DFT results

With rev-vdW-DF2, we obtain for solid Ru(C8H10O)(acac)2 (C8H10O has SMILES C1=CC2CC=CC(C1)O2) (molecular solid, space group: P1̄, formula units per primitive cell: 2) an average Ru-O bond distance of 2.080 Å, an average Ru-C bond distance of 2.189 Å, a closest approach of carbon and hydrogen atoms in different molecules of 2.68 Å, a minimum intermolecular H–H distance of 2.16 Å and a closest approach of oxygen and hydrogen atoms in different molecules of 2.50 Å.

Calculations on the gas-phase dissociation SnCl(OMe)⁺ → Sn(OMe)⁺ + Cl with ωB97M-V//ωB97X-D3(BJ) (remark: not checked against measurements) yield a dissociation energy D_0 of 1.30 eV.

With r2SCAN+rVV10, we obtain for ethanol adsorbed on amorphous WO₃ with 4.1 OH/nm² (model of the native oxide on W) (in-plane cell area 1.46 nm²) (remark: one patch of a glass that a learned potential made) a change in the cell's dipole moment on adsorption (positive if its positive end points outward) of 0.44 e Å, a zero-point energy (ZPE) contribution to the adsorption energy of 0.08 eV and a molar entropy of adsorption (harmonic) at 250 °C and 1 bar of -183 J/(mol K).

With PBE0-D3(BJ)//ωB97X-D3(BJ), we obtain for the formation of the loosely bound complex NClBr⁻ and a free Br atom by DEA to NClBr₂ in the gas phase (remark: not checked against measurements) a thermodynamic threshold energy at 0 K of -1.21 eV.

With LAK on r2SCAN geometries, we obtain for a Zn atom (bonded to 5 O; 3.21 Å from the defect) at an O vacancy (charge +2; the missing O was bonded to 2 Ga and 1 Zn; nearest metals Ga at 1.9 Å, Zn at 1.9 Å, Ga at 2.0 Å, Zn at 3.2 Å and Zn at 3.3 Å) in non-crystalline InGaZnO₄ formed by cooling at 3 kelvin per picosecond (remark: such values missed their lab check; a learned potential made the glass) a nuclear quadrupole coupling constant C_Q of ⁶⁷Zn of 19.3 MHz.

Calculations on F atom loss from gaseous BF(OH) to form B(OH) with B2GP-PLYP-D3(BJ)//ωB97X-D3(BJ) (remark: not checked against measurements) yield a dissociation energy at 0 K of 5.14 eV.

With r2SCAN meta-GGA, we obtain for a free-standing 0.75 nm diameter [111] nanowire of Ta (space group Im3̄m, no. 229) (7 atoms per unit cell) (remark: magnetic here, unlike the bulk, perhaps spuriously; functionals differ widely on its moments) a N(EF) of 1.00 states/(eV atom).

With HISS, we obtain for chromium incorporated on the hafnium sublattice in baddeleyite-type HfO₂ (N↑ − N↓ equivalent to 1 μB at q = +1 and 2 μB at q = 0) (remark: the carrier changes its orbital on the way; the host also self-traps holes; from an extrapolated curve; such barriers missed their lab check, and real ones can be far lower) a classical hole capture barrier at charge 0 from the configuration coordinate diagram of 0.05 eV.

With transition-state theory on optB88-vdW//r2SCAN+rVV10, we obtain for the reaction MoO2Br2 → MoO2Br* + Br* (with one of the surface's OH pulled off it and onto the Mo) on Cu₂O(100) with a bridging OH density of 5.6 nm⁻², as a model of the native oxide on Cu (surface cell area 1.43 nm², p = 10 Pa) (remark: r2SCAN+rVV10 missed its lab check on sticking probabilities; an electron probably moves on adsorption; its electronic state is in doubt) an Arrhenius parameter Ea for the rate constant from the adsorbed state at 250 °C of 0.33 eV, a log10 of the surface reaction rate constant relative to the adsorbed state, k in s⁻¹, T = 250 °C of 9.7 and a log10 of the forward rate per site in s⁻¹ at 250 °C, ignoring the reverse reaction of 4.1.

With r2SCAN meta-GGA, we obtain for a free-standing 1.04 nm diameter [111] nanowire of RhSi (space group P2₁3, no. 198) (54-atom Rh₂₇Si₂₇ repeat unit) (remark: partly reconstructed from the ideal cut) a N(EF) of 0.518 states/(eV atom).

Calculations on ZnO (space group P6₃mc, no. 186) (WZ, (101̄1)[1̄21̄0] shear loading, other σij = 0) with DFT (PBEsol) (remark: the same calculation in r2SCAN missed its lab check) yield an ideal shear strength τ_max (first peak of true stress vs. strain) of 7.94 GPa.

Calculations on HfO₂ on Si(110) with a SiO₂ interlayer (interface 4, the lower (110) face of Si against SiO2) with r2SCAN meta-GGA (remark: one small model of the interface; the same calculation in HSE06 missed its lab check) yield a valence-band offset between Si and amorphous SiO₂, positive when the Si VBM is higher of 3.01 eV and a conduction band offset, EC(a-SiO₂) − EC(Si) of 2.59 eV.

Calculations on a tungsten interstitial in 4H-SiC (N↑ − N↓ equivalent to 0 μB at q = +4 and 1 μB at q = +3) with HSE06 hybrid DFT (remark: an unsure charge correction) yield a configuration coordinate displacement ΔQ for the +4/+3 transition of 2.42 amu^½ Å and a maximum atomic displacement between charge states +4 and +3 of 0.15 Å.

Calculations on the RuCl₂* + H* -> RuCl* + HCl* step on the Al-terminated RuAl(100) slab with harmonic transition-state theory on rev-vdW-DF2 (remark: this method missed its lab check on barriers; only an estimate, as no saddle converged) yield a 200 °C forward rate constant per site at unit coverages, log10(k/s⁻¹) of -2.3, a 300 °C forward rate constant per site at unit coverages, log10(k/s⁻¹) of 0.6, a 400 °C forward rate constant per site at unit coverages, log10(k/s⁻¹) of 2.6 and a log10 of the backward rate constant in site⁻¹ s⁻¹ at 300 °C and unit coverages of 10.6.

With RPBE//rev-vdW-DF2, we obtain for *MoO(OH)Br₂ → *MoO₂Br₂ + *H over Mo(110) an activation energy from the adsorbed reactant of 0.49 eV.

With HSE06 at r2SCAN's lattice, we obtain for a complex of a substitutional gallium atom and a hydrogen interstitial in diamond cubic Si (charge 0, Cs symmetry, local vibrational mode: the highest of 2, mainly a stretch of Si-H) (remark: rough, as the stretch pulls hard on its neighbours) a vibrational wavenumber in the harmonic approximation using a cell with 64 sites and a single k point of 2217 cm^-1.

Calculations on the gas-phase reaction [Sc(OSiMe3)3]2 → 2 Sc(OSiMe3)3 with PBE0-D3(BJ) (remark: not checked against measurements) yield a reaction enthalpy for dissociation at 298 K of 317.9 kJ/mol and a ΔrS(298 K, 1 bar) of 311 J/(mol K).

Calculations on the reaction CH3CH(CH3)CH3* → CH3C(CH3)CH3* + H* on N-terminated ε-TaN(10-11) with RPBE//rev-vdW-DF2 (remark: not checked against measurements) yield a ΔrE for separately adsorbed species of -0.01 eV.

With ωB97M-V without VV10//ωB97X-D3(BJ), we obtain for gaseous GaH(OEt) (name: ethoxohydridogallium) (remark: not checked against measurements) a rotationally averaged electronic polarisability in the static limit of 9.84 Å³.

Calculations on an O atom (bonded to 4 In; to 3 In and 1 Ga without the defect; 3.07 Å from the defect) at an O vacancy holding one H (charge -1; as H on metal; the missing O was bonded to 4 In; nearest metals Ga at 1.6 Å, In at 2.2 Å, In at 2.3 Å, In at 2.6 Å and In at 3.7 Å) in amorphous In-Ga oxide (In:Ga = 3:1) with r2SCAN meta-GGA (remark: such values missed their lab check; a learned potential made the glass; it may ionize in a larger cell; metals trap two of the electrons, and in HSE06 such forms are almost never as stable as charge +1; the sign means little, as η is near 1) yield a ¹⁷O quadrupole coupling constant (C_Q) of -2.93 MHz and a ηQ of 0.99.

With r2SCAN with HSE06 band edges, we obtain for a substitutional silver atom in cubic diamond (C) (Δμi = 0 for all elements, relative to the elemental phases) (remark: not converged with the cell's size; not checked against measurements) a formation energy (EF = Eg/2) of 14.59 eV and a stable charge state q at midgap EF of 0.00 e.

With rev-vdW-DF2, we obtain for Ru(0001): CHCCHC* → 2 CHC* (remark: this method missed its lab check) an activation energy from the adsorbed reactant of 1.23 eV.

With transition-state theory on HSE06-D3(BJ)//r2SCAN+rVV10, we obtain for H2 adsorbed on β-Si3N4(0001) with 6.0 OH and 6.0 NH per nm², carrying the product of O-H* + Ru(tmm)(CO)3 → O-Ru(CO)3(tmm·H)* (in-plane cell area 1.50 nm²) (remark: not checked against measurements; the slab has a lower form) an activation energy for molecular desorption from the Arrhenius equation at 250 °C of 0.00 eV, a log10 of the rate constant for non-dissociative desorption in s⁻¹ at 150 °C of 12.7, a log10 of the rate constant for non-dissociative desorption in s⁻¹ at 250 °C of 12.7, a log10 of the rate constant for non-dissociative desorption in s⁻¹ at 350 °C of 12.7 and a log10 of the rate constant for non-dissociative desorption in s⁻¹ at 450 °C of 12.7.

Calculations on palladium incorporated on the silicon sublattice in ordered Ge₀.₂₅Si₀.₇₅ (space group P4̄m2, no. 115) (chemically ordered alloy, 1c position with a first shell of 4 Si at a mean radius of 2.36 Å) with G0W0 from r2SCAN + r2SCAN relaxation energies (remark: less sure for a partly filled d or f shell; a charge may not be stable; not converged with the cell's size; not checked against measurements) yield an ε(+2/+1) − Ev of -0.02 eV.